DFT results

We ran r2SCAN meta-GGA on a Te_Se center (next to 3 Ta) in MoTaSe4 [P-6m2] (1/16 substitution) (remark: doubtful) and found that its electronic density of states near the Fermi level (within about 0.4 eV) is 0.300 states/eV per atom.

When Pt2Si3C3Sn2 [P3m1] is calculated with GGA-PBEsol, the electronic density of states near the Fermi level (within about 0.4 eV) is 0.260 states/eV per atom.

We ran AM05 on MoGeSi [I4mm] and found that its electronic density of states near the Fermi level (within about 0.4 eV) is 0.166 states/eV per atom.

We ran AM05 on Ga substituting for Ge in A15 Nb3Ge [Pm-3n] (25% Ga) and found that its electronic density of states near the Fermi level (within about 0.4 eV) is 1.161 states/eV per atom.

When a neutral W-on-Ti antisite (site 1 of 2) in NbWTi2O8 [Cm] (36-atom cell) is calculated with GGA-PBE, the electronic density of states near the Fermi level (within about 0.4 eV) is 0.268 states/eV per atom.

When Sn2S3Te [P3m1] is calculated with r²SCAN+rVV10, the electronic density of states near the Fermi level (within about 0.4 eV) is 0.228 states/eV per atom.

We ran AM05 on a Zn_Ni center in Al3NiCo [R3m] (Zn doping level: 25%) and found that its electronic density of states near the Fermi level (within about 0.4 eV) is 0.748 states/eV per atom, its spin polarization near the Fermi level is -22.97 %, its total spin magnetic moment of the cell is 3.38 μ_B and its maximum site-projected spin moment is 1.036 μ_B.

We ran GGA-PBEsol on a neutral V_Ti center in Ti2Ni [Fm-3m] (24-atom host supercell) and found that its electronic density of states near the Fermi level (within about 0.4 eV) is 1.543 states/eV per atom, its total spin magnetic moment of the cell is 0.003 μ_B and its maximum site-projected spin moment is 0.001 μ_B.

We ran BLYP on CdI2-type nickel ditelluride and found that its electronic density of states near the Fermi level (within about 0.4 eV) is 0.512 states/eV per atom.

We ran RPBE on a neutral V_Mo center in AlCrMo [I4mm] (27-atom host supercell) and found that its electronic density of states near the Fermi level (within about 0.4 eV) is 0.790 states/eV per atom, its spin polarization near the Fermi level is -0.36 %, its total spin magnetic moment of the cell is 2.636 μ_B and its maximum site-projected spin moment is 0.558 μ_B.

We ran GGA-PBEsol on Co substituting for Cu in Pt3CuAl4 [R3] (1 in 4) and found that its electronic density of states near the Fermi level (within about 0.4 eV) is 0.163 states/eV per atom.

We ran r2SCAN meta-GGA on a C_B center (9-fold site) in Ta3B4 [Immm] (1/20 substitution) and found that its electronic density of states near the Fermi level (within about 0.4 eV) is 0.271 states/eV per atom.